Calculated properties

[PET-OMat-S (machine-learned potential)] gamma-Ge₃N₄: volume = 10.2 Å³ per atom
[GGA-PBEsol] Sc₄In₃YN₈ (space group Pm), (001) in-plane biaxial strain of +0.8% (remark: doubtful): hole mass (harmonic mean over directions) = 0.587 m_e
[PET-OMAD-S (machine-learned potential)] Cs₂PbSnCl₆ (space group P4/mmm): formation energy = -1.51 eV per atom
[GGA-PBEsol] CaMg₂Sb₂ (space group P-3m1) (remark: without LO-TO splitting): highest zone-center phonon frequency = 244 cm⁻¹
[rev-vdW-DF2] BN (space group Fmm2), (010) in-plane biaxial strain of +1.5%, no out-of-plane cell relaxation: lowest optical phonon at the zone centre (negative if imaginary) = 749.5 cm⁻¹
[r²SCAN+rVV10] HfZr₂O₆ (space group C2), +2.4% axial strain in the [100] direction: mean electron effective mass = 0.62 electron masses
[DFT-LDA] Li3AsO4 (space group Pmn21), +2.4% uniaxial strain along [001], other dimensions held: mean electron effective mass = 0.60 electron masses
[PET-OMat-S (machine-learned potential)] Mo3Ir3Ge2Si (space group P-6) (remark: without LO-TO splitting): highest zone-center phonon frequency = 431 cm⁻¹